First-principles data

* ordered Zr₀.₂₅Ti₀.₇₅Te₂, 2D slab: DFT-HSE06 ionization potential (IP) 4.86 eV
* YGeS in P4/nmm, (1 0 1) surface, 6.9 Å thick layer: DFT-r2SCAN ionization potential (IP) 5.17 eV